Calculated properties

At the RPBE on rescaled r2SCAN geometries level, one P atom captured by the Si monovacancy in IrSi in Pnma (6 Ir and 2 Si around the phosphorus atom) (remark: not checked against measurements; the lowest interstitial has a host atom off its site, which may take a high barrier to reach; in the undisturbed crystal it would dissolve less, bind to vacancies more strongly and perhaps move faster) shows an interstitial P–vacancy binding energy without zero-point correction (positive = attractive) of 4.82 eV and a P–vacancy binding energy (relative to interstitial P, positive for attraction, with r2SCAN ZPE correction) of 4.83 eV.